Calculated properties

According to r2SCAN meta-GGA, a Zn atom (with a share of the trapped electrons; neighbours O at 1.94 and 2.07 Å; nearest metal Ga at 2.51 Å; 1.57 Å from the defect) at an O vacancy (charge 0; the missing O was bonded to 1 In, 1 Ga and 1 Zn; nearest metals Zn at 1.6 Å, Ga at 1.8 Å, In at 2.5 Å, Zn at 2.6 Å and In at 3.1 Å) in amorphous InGaZnO4 of low density (5.24 g/cm³) (remark: such values missed their lab check; a learned potential made the glass) has a zinc-67 quadrupolar coupling C_Q of 33.7 MHz and a quadrupolar asymmetry of 0.83.